Simulation summary

Calculations on Sc incorporated on the Hf sublattice (Sc_Hf) in HfAsP (P4/nmm, no. 129) (1 of 8 replaced) with r²SCAN yield a lattice constant a of 3.611 Å, a lattice constant c of 8.033 Å, a mean distance from the doped site to its 9 nearest neighbours of 2.765 Å and a change in volume per atom of 0.021 %.

Calculations on the (100) face of ZrV₂B₂ (I4/mmm, no. 139) (5.1 Å slab) with mBEEF (remark: doubtful) yield a density of states within about 0.2 eV of the Fermi level of 0.692 states/eV per atom, a spin polarisation near the Fermi level of -5.15 % and a largest spin moment on one atom of 1.483 μB.

With r2SCAN+SOC, we obtain for the (110) face of TiNb (P4/mmm, no. 123) (7.2 Å slab) a work function of 4.74 eV.

Calculations on the (11-20) face of Hf₄GeC₂Bi (P-6m2, no. 187) (6.7 Å slab) with HISS yield a calculated band gap of 0.00 eV.

Calculations on the (11-20) surface of Hf3N (R-3c) (11.0 Å film) with LDA (remark: doubtful: it includes the strain energy of another functional's geometry) yield a surface energy of 2.77 J/m2.

Calculations on the (110) face of Ti₃WNi₂ (P4/mmm, no. 123) (8.7 Å slab) with HSE06 (remark: doubtful: it includes the strain energy of another functional's geometry) yield a surface energy of 2.26 J/m2.

With r²SCAN, we obtain for NiPdAu₄Sn₈ (C2/m, no. 12) a formation energy of -0.14 eV/atom.

With HSE06, we obtain for the (010) face of ZrMo₃C₂N₂ (C2/m, no. 12) (7.4 Å slab) a calculated band gap of 0.00 eV.

Calculations on Ta₆FeIr (Pm-3, no. 200) with GGA-PBEsol yield a density of states within about 0.4 eV of the Fermi level of 0.623 states/eV per atom, a shear modulus (Hill average) of 118.8 GPa, a Young's modulus (Hill average) of 307.4 GPa, an elastic constant C11 of 493.3 GPa, an elastic constant C12 of 124.5 GPa and an elastic constant C44 of 87.93 GPa.

Calculations on Ga substituting for Zn in Cu2ZnAl2 (P2/c) (1 in 6) with r²SCAN yield a lattice constant a of 4.087 Å, a lattice constant b of 8.611 Å, a lattice constant c of 5.785 Å, a mean distance from the doped site to its 12 nearest neighbours of 2.715 Å and a change in volume per atom of 0.239 %.

With GGA-PBEsol, we obtain for S incorporated on the Se sublattice (S_Se) (site 1 of 3) in a sheet of GaSe (1 of 18 replaced) a calculated widest gap near the Fermi level of 1.912 eV and a calculated gap between filled and empty levels of 1.912 eV.

Calculations on VFe₂Pd₆ (Fmmm, no. 69) with r²SCAN (remark: doubtful) yield a formation energy of -0.23 eV/atom.

With PET-MAD-S 1.6+D3(BJ) (machine-learned potential), we obtain for SrHN (I4mm, no. 107) a bulk modulus of 62 GPa.

Calculations on a neutral missing Sc atom (v_Sc) (11-fold site) in Sc₈Te (P-62m, no. 189) (27-atom simulation cell) with HSE06 yield a density of states within about 0.4 eV of the Fermi level of 0.722 states/eV per atom.

Calculations on a neutral missing O atom (v_O) (next to 1 Ge) in LaAlGeO₅ (C2/c, no. 15) (48-atom simulation cell) with CAM-B3LYP yield a calculated widest gap near the Fermi level of 7.825 eV and a calculated gap between filled and empty levels of 7.825 eV.

With MS1, we obtain for Ti₆HfCN₆ (R3m, no. 160) (remark: doubtful: it includes the strain energy of another functional's geometry) a formation energy of -1.64 eV/atom.